At the PBEsol level, InB4Sb5 (space group R3m) shows a mean atomic volume of 20.8 Å^3/atom.
According to PBE, In2GaAlN4 (space group Pm) has a mean atomic volume of 13.4 Å^3/atom.
At the MACE-MPA-0 (machine-learned potential) level, TiTaAlC (space group P-6m2) (at 8 GPa) shows a mean atomic volume of 13.6 Å^3/atom.
According to PBE, Sr2HfZrO6 (space group Fm-3m) has a mean atomic volume of 14.4 Å^3/atom.